Zr3Ir2Pd (space group Cmmm) | DFT-r2SCAN | interband ε2 (3 eV) 11 | interband ε2 (5 eV) 12
intermetallic Sc2TaRu3 (space group Cmmm) | DFT-r2SCAN | interband ε2 (3 eV) 20 | interband ε2 (5 eV) 15
intermetallic MgAgZn3 (space group P2_1/m) | DFT-r2SCAN | interband ε2 (3 eV) 11 | interband ε2 (5 eV) 2.3
Re3Pd (space group P63/mmc) | DFT-r2SCAN | interband ε2 (3 eV) 33 | interband ε2 (5 eV) 16